{"formula": "H-terminated Si(100)-(2×1), one H per dimer atom", "case": "etch step (*Si)SiF3 + HF(g) + H2O(g) → *SiH + H2O(g) + SiF4(g) (HF breaking the last Si-Si back bond, with H2O as the proton's relay; once the site has reacted with 2 HF), in-plane supercell area: 1.18 nm2", "xc": "transition-state theory on ωB97M-V//r2SCAN+rVV10 with a CCSD(T) cluster correction", "remark": "r2SCAN+rVV10 missed its lab check on barriers", "log10 k_ads→TS (s⁻¹) at 25 °C, adsorbed state as reactant": -17.6, "log10 k_ads→TS (s⁻¹) at 250 °C, adsorbed state as reactant": -5.7, "log10 k_ads→TS (s⁻¹) at 600 °C, adsorbed state as reactant": 0.5}